Computed values

We ran transition-state theory with Eckart tunneling on ωB97M-V//ωB97X-D3(BJ) on the protolytic cleavage of a ligand from TaBr5 by HN(CH3)2 yielding Ta(N(CH3)2)Br4 and HBr in the gas phase (remark: this method missed its lab check on rates; part of the path wasn't followed, so the barrier may be higher) and found that its log10 of the per-collision reaction probability at 100 °C in the high-pressure limit is -10.5, its log10 of the per-collision reaction probability at 200 °C in the high-pressure limit is -9.6, its log10 of the per-collision reaction probability at 300 °C in the high-pressure limit is -9.0 and its log10 of the per-collision reaction probability at 400 °C in the high-pressure limit is -8.5.
When V_{O} in α-quartz GeO2 [P3_121] (net spin 1 μB at charge +1 and 0 μB at charge 0, in a metastable form at charge +1) is calculated with r2SCAN + one-dimensional multiphonon theory with HSE06 coupling (remark: one charge is never the lowest (negative U); from an extrapolated curve; such values missed their lab check badly, and real capture can be far faster), the σp(T = 300 K) for direct multiphonon capture of a hole at a defect of charge 0 is 2.3e-16 cm².